## Co1 Mg14 O16 Zn1 (P4/mmm, tetragonal)
r2SCAN+U results
rms thermal displacement of Mg atoms parallel to c at 298 K: 0.064 angstrom
298 K rms displacement ⟨u_⊥c²⟩^(1/2) of magnesium atoms: 0.063 angstrom
rms thermal displacement of Zn atoms parallel to c at 298 K: 0.065 angstrom
298 K rms displacement ⟨u_⊥c²⟩^(1/2) of zinc atoms: 0.067 angstrom
rms thermal displacement of Co atoms parallel to c at 298 K: 0.059 angstrom
298 K rms displacement ⟨u_⊥c²⟩^(1/2) of cobalt atoms: 0.060 angstrom

## o-zirconium ruthenium phosphide
DFT-r2SCAN results
P a-axis RMS displacement at 298 K: 0.064 angstrom
rms displacement of P along the b axis at 298 K: 0.061 angstrom
rms thermal displacement of P atoms parallel to c at 298 K: 0.070 angstrom

## N2 O1 Sr3 Zn1 (P4/mmm, tetragonal)
DFT-r2SCAN results
rms thermal displacement of Sr atoms parallel to c at 298 K: 0.081 angstrom
298 K rms displacement ⟨u_⊥c²⟩^(1/2) of strontium atoms: 0.085 angstrom
rms thermal displacement of Zn atoms parallel to c at 298 K: 0.079 angstrom
298 K rms displacement ⟨u_⊥c²⟩^(1/2) of zinc atoms: 0.091 angstrom
rms thermal displacement of O atoms parallel to c at 298 K: 0.084 angstrom
298 K rms displacement ⟨u_⊥c²⟩^(1/2) of oxygen atoms: 0.109 angstrom

## Ga1 In3 N4 (Cm, monoclinic)
DFT-r2SCAN results
In a-axis RMS displacement at 298 K: 0.071 angstrom
rms displacement of In along the b axis at 298 K: 0.070 angstrom
rms thermal displacement of In atoms parallel to c at 298 K: 0.070 angstrom
Ga a-axis RMS displacement at 298 K: 0.066 angstrom
rms displacement of Ga along the b axis at 298 K: 0.069 angstrom
rms thermal displacement of Ga atoms parallel to c at 298 K: 0.066 angstrom

## zinc germanium nitride (ZnGeN2) (P2_1/c, monoclinic)
DFT-r2SCAN results
Zn a-axis RMS displacement at 298 K: 0.075 angstrom
rms displacement of Zn along the b axis at 298 K: 0.074 angstrom
rms thermal displacement of Zn atoms parallel to c at 298 K: 0.072 angstrom
Ge a-axis RMS displacement at 298 K: 0.060 angstrom
rms displacement of Ge along the b axis at 298 K: 0.058 angstrom
rms thermal displacement of Ge atoms parallel to c at 298 K: 0.055 angstrom

## Co1 Ga1 Mn2 (Imm2, orthorhombic)
DFT-r2SCAN results
Ga a-axis RMS displacement at 298 K: 0.074 angstrom
rms displacement of Ga along the b axis at 298 K: 0.078 angstrom
rms thermal displacement of Ga atoms parallel to c at 298 K: 0.080 angstrom

## lithium erbium tetraphosphate (LiErP4O12) (C2/c, monoclinic)
DFT-r2SCAN results
Li a-axis RMS displacement at 298 K: 0.123 angstrom
rms displacement of Li along the b axis at 298 K: 0.102 angstrom
rms thermal displacement of Li atoms parallel to c at 298 K: 0.115 angstrom
Er a-axis RMS displacement at 298 K: 0.073 angstrom
rms displacement of Er along the b axis at 298 K: 0.074 angstrom
rms thermal displacement of Er atoms parallel to c at 298 K: 0.073 angstrom

## Ca1 Pd1 Si1 (P2_1/c, monoclinic)
DFT-r2SCAN results
Ca a-axis RMS displacement at 298 K: 0.097 angstrom
rms displacement of Ca along the b axis at 298 K: 0.096 angstrom
rms thermal displacement of Ca atoms parallel to c at 298 K: 0.104 angstrom
Pd a-axis RMS displacement at 298 K: 0.089 angstrom
rms displacement of Pd along the b axis at 298 K: 0.109 angstrom
rms thermal displacement of Pd atoms parallel to c at 298 K: 0.086 angstrom

## Cr4SnSe8 (R-3m)
DFT-r2SCAN results
rms thermal displacement of Cr atoms parallel to c at 298 K: 0.110 angstrom
298 K rms displacement ⟨u_⊥c²⟩^(1/2) of chromium atoms: 0.105 angstrom
rms thermal displacement of Sn atoms parallel to c at 298 K: 0.099 angstrom
298 K rms displacement ⟨u_⊥c²⟩^(1/2) of tin atoms: 0.128 angstrom
rms thermal displacement of Se atoms parallel to c at 298 K: 0.114 angstrom
298 K rms displacement ⟨u_⊥c²⟩^(1/2) of selenium atoms: 0.104 angstrom

## Ta2GaC MAX phase (P63/mmc)
DFT-r2SCAN results
rms thermal displacement of Ta atoms parallel to c at 298 K: 0.052 angstrom
298 K rms displacement ⟨u_⊥c²⟩^(1/2) of tantalum atoms: 0.052 angstrom
rms thermal displacement of Ga atoms parallel to c at 298 K: 0.056 angstrom
298 K rms displacement ⟨u_⊥c²⟩^(1/2) of gallium atoms: 0.095 angstrom
rms thermal displacement of C atoms parallel to c at 298 K: 0.065 angstrom
298 K rms displacement ⟨u_⊥c²⟩^(1/2) of carbon atoms: 0.059 angstrom

## Ge1 Ir1 (Pnma, orthorhombic)
DFT-r2SCAN results
Ir a-axis RMS displacement at 298 K: 0.059 angstrom
rms displacement of Ir along the b axis at 298 K: 0.091 angstrom
rms thermal displacement of Ir atoms parallel to c at 298 K: 0.069 angstrom
Ge a-axis RMS displacement at 298 K: 0.077 angstrom
rms displacement of Ge along the b axis at 298 K: 0.068 angstrom
rms thermal displacement of Ge atoms parallel to c at 298 K: 0.073 angstrom

## Hf1 Li3 S8 Y3 (R-3m, rhombohedral)
DFT-r2SCAN results
rms thermal displacement of S atoms parallel to c at 298 K: 0.096 angstrom
298 K rms displacement ⟨u_⊥c²⟩^(1/2) of sulfur atoms: 0.090 angstrom

## La2 Mn1 S6 Zr1 (P2_1/c, monoclinic)
DFT-r2SCAN results
Zr a-axis RMS displacement at 298 K: 0.092 angstrom
rms displacement of Zr along the b axis at 298 K: 0.089 angstrom
rms thermal displacement of Zr atoms parallel to c at 298 K: 0.090 angstrom
S a-axis RMS displacement at 298 K: 0.102 angstrom
rms displacement of S along the b axis at 298 K: 0.095 angstrom
rms thermal displacement of S atoms parallel to c at 298 K: 0.098 angstrom

## Ba6TeSe2S3 (C2/m)
r2SCAN+rVV10 results
Ba a-axis RMS displacement at 298 K: 0.104 angstrom
rms displacement of Ba along the b axis at 298 K: 0.102 angstrom
rms thermal displacement of Ba atoms parallel to c at 298 K: 0.103 angstrom
Te a-axis RMS displacement at 298 K: 0.103 angstrom
rms displacement of Te along the b axis at 298 K: 0.103 angstrom
rms thermal displacement of Te atoms parallel to c at 298 K: 0.100 angstrom

## Pd7Se4 (P21212)
DFT-r2SCAN results
Pd a-axis RMS displacement at 298 K: 0.099 angstrom
rms displacement of Pd along the b axis at 298 K: 0.097 angstrom
rms thermal displacement of Pd atoms parallel to c at 298 K: 0.092 angstrom
Se a-axis RMS displacement at 298 K: 0.094 angstrom
rms displacement of Se along the b axis at 298 K: 0.096 angstrom
rms thermal displacement of Se atoms parallel to c at 298 K: 0.086 angstrom

## Lu2 O5 Zr1 (Cmcm, orthorhombic)
DFT-r2SCAN results
Lu a-axis RMS displacement at 298 K: 0.063 angstrom
rms displacement of Lu along the b axis at 298 K: 0.060 angstrom
rms thermal displacement of Lu atoms parallel to c at 298 K: 0.064 angstrom
Zr a-axis RMS displacement at 298 K: 0.066 angstrom
rms displacement of Zr along the b axis at 298 K: 0.062 angstrom
rms thermal displacement of Zr atoms parallel to c at 298 K: 0.055 angstrom